V₃Fe₃Al₂ (R3m) | r2SCAN meta-GGA | interband threshold energy Eib: 0.32 eV | total solar absorptance of an opaque surface: 39 % | VLT (10 nm film): 9 % | spectral width of the hyperbolic regime: 0.00 eV | mean interband ε″ (800–2500 nm): 27
Ba₅Bi₂OSe (P4/mmm) | r2SCAN+rVV10 | effective mass of electrons: 0.28 m₀